First-principles data

Q: What does GGA-PBEsol give for Sc4AgNi2Li [R-3m]?
A: The E_form is -0.3 eV/atom.